formula, symmetry, case, functional, calculated surface band gap [eV]
triclinic KLi3GeO4(001), #2, O termination above O and Li, r²SCAN, 4.21
trigonal SrNi2F6(11-20), #162, 2 F termination above F, r2SCAN+U, 4.30
cubic TaPtAl(110), #216, TaPtAl termination above TaPtAl, r²SCAN, 0.00
farringtonite Mg3(PO4)2, P21/c, "(011) surface, ending in O over Mg, O, P and O", r²SCAN, 4.87